Calculated properties

Q: What does PBEsol + non-self-consistent spin-orbit coupling on rescaled r2SCAN geometries give for a free-standing wire, 0.93 nm across and running along [001], of PdSi (Pnma, No. 62) (28 atoms per unit cell, composition Pd₁₄Si₁₄, T = 300 K, transport along the wire axis) (remark: not checked against measurements; partly reconstructed from the ideal cut)?
A: The ballistic conductance for a Fermi level shift of -0.2 eV is 1.99 G₀, the ballistic conductance for a Fermi level shift of -0.1 eV is 1.96 G₀, the ballistic conductance for a Fermi level shift of +0.1 eV is 1.98 G₀ and the ballistic conductance for a Fermi level shift of +0.2 eV is 2.62 G₀.

Q: What does DFT-r2SCAN give for a free-standing wire, 0.48 nm across and running along [110], of Ta₂Si (I4/mcm, No. 140) (10 atoms per unit cell, composition Ta₆Si₄, T = 300 K, transport along the wire axis) (remark: not checked against measurements; magnetic here, unlike the bulk, perhaps spuriously; another spin state competes)?
A: The Sharvin conductance is 1.57 G₀, the area-specific ballistic conductance G_bal/A is 0.664 ×10¹⁵ S/m², the Sharvin conductance per unit area relative to the bulk value is 1.62, the conductivity normalised by its bulk value at the same constant τ is 2.75 and the ratio of majority-spin to total ballistic conductance is 63 %.